Calculated properties

Calculations on AuCu3-type YIn3 (No. 221) with GGA-PBEsol yield an elastic constant C44 of 32.35 GPa, a Poisson's ratio (Hill average) of 0.290, a longitudinal speed of sound in a polycrystal of 3.703 km/s, a transverse speed of sound in a polycrystal of 2.012 km/s and an elastic Debye temperature of 232.4 K.